Computed values

Crystal	Symmetry	Case	Theory	Surface energy σ [J m-2]
Rb3GaO3	C2/m	(110) surface	r2SCAN	0.41